Formula	Symmetry	Case	Theory	Result
HoOs₂Si₂	I4/mmm	(103) slab, terminated by Os over Si	r2SCAN	outer atoms move out from slab middle (Os) -0.12 Å
AuSn₂	Pbca	(010) slab, terminated by Sn over Au	r2SCAN	outer atoms move out from slab middle (Sn) -0.27 Å
ordered Cd₀.₅Zn₀.₅Te	P4̄m2	(001) slab, terminated by half a layer of Cd over Te	r2SCAN+rVV10	outer atoms move out from slab middle (Cd) -1.41 Å
Rb₂PaF₇	C2/c	(101̄) slab, terminated by F over Rb	r2SCAN	outer atoms move out from slab middle (F) -0.09 Å
Sr3YMg4	P4/mmm	(101) surface, ending in half a plane of Y over Mg	r2SCAN	outer atoms move out from slab middle (Y) -0.44 Å
AgInSeS	Cc	(010) slab, terminated by InSeS over Ag	r2SCAN+rVV10	outer atoms move out from slab middle (Se) -0.01 Å; outer atoms move out from slab middle (In) -0.53 Å; outer atoms move out from slab middle (S) 0.34 Å
elemental manganese	P4₁32	(110) slab, terminated by half a layer of Mn over Mn	r2SCAN	outer atoms move out from slab middle (Mn) 0.04 Å
BaSrMg2	Fm-3m	(110) surface, ending in BaSrMg2 over BaSrMg2	r2SCAN	outer atoms move out from slab middle (Ba) 0.14 Å; outer atoms move out from slab middle (Mg) -0.28 Å; outer atoms move out from slab middle (Sr) -0.09 Å
Ba₃Al₅	P6₃/mmc	(101̄0) slab, terminated by half a layer of Ba over 2 Al	r2SCAN	outer atoms move out from slab middle (Ba) -0.38 Å
Heusler ScPd2Al	Fm-3m	(110) surface, ending in ScPd2Al over ScPd2Al	r2SCAN	outer atoms move out from slab middle (Sc) 0.09 Å; outer atoms move out from slab middle (Pd) -0.15 Å; outer atoms move out from slab middle (Al) -0.08 Å
low-temperature LaIr₂Si₂	-	(101) slab, terminated by Si over Ir	r2SCAN	outer atoms move out from slab middle (Si) 0.06 Å
UPdSb	P63/mmc	(10-10) surface, ending in half a plane of U over PdSb	r2SCAN	outer atoms move out from slab middle (U) -0.65 Å